{"compound": "RbYBeTe₃", "space_group": "Cmcm", "method": "r2SCAN+rVV10", "mean Bader charge on rubidium atoms [e]": 0.80, "mean Bader charge on yttrium atoms [e]": 1.86, "mean Bader charge on beryllium atoms [e]": 1.52, "mean Bader charge on tellurium atoms [e]": -1.40}
{"compound": "Cs₂TiTa₆O₁₈", "space_group": "P3̄m1", "method": "r²SCAN", "mean Bader charge on cesium atoms [e]": 0.92, "mean Bader charge on titanium atoms [e]": 2.43, "mean Bader charge on tantalum atoms [e]": 3.01, "mean Bader charge on oxygen atoms [e]": -1.24}